HSE12+SOC gives a (010) slab of Al3La3Si (space group Imm2) (6.6 Å slab) a mean density of states in a window of roughly ±0.2 eV centred on EF of 0.580 states/eV per atom.

AM05 gives Fe3Pt4Ni2 (space group C2/m) a mean density of states in a window of roughly ±0.2 eV centred on EF of 0.877 states/eV per atom, a degree of spin polarisation around EF of -46.08 % and a largest atomic spin magnetic moment of 3.026 Bohr magnetons.

TASK predicts that a (110) slab of PtNb4 (space group C2/m) (13.0 Å slab) has a mean density of states in a window of roughly ±0.2 eV centred on EF of 0.845 states/eV per atom.

GGA-PBEsol gives the (10-11) surface of hcp Al (space group P63/mmc) (6.5 Å film) a mean density of states in a window of roughly ±0.2 eV centred on EF of 0.462 states/eV per atom.

LDA predicts that the (100) surface of Cu8GaAl2 (space group P-1) (10.6 Å film) has a mean density of states in a window of roughly ±0.2 eV centred on EF of 0.332 states/eV per atom.

rMS-RPBEl predicts that a (001) thin film of Rh2Ir (~11 Å thick, outermost Ir replaced by Pt) has a mean density of states in a window of roughly ±0.2 eV centred on EF of 1.203 states/eV per atom.

GGA-PBEsol predicts that a (100) thin film of Cd2Cu9Ca (~8 Å thick, outermost Cd replaced by Zn) (remark: doubtful) has a mean density of states in a window of roughly ±0.2 eV centred on EF of 0.329 states/eV per atom.

GGA-PBEsol gives a (100) slab of NiTi2 (space group I4/mmm) (13.4 Å slab) a mean density of states in a window of roughly ±0.2 eV centred on EF of 1.028 states/eV per atom.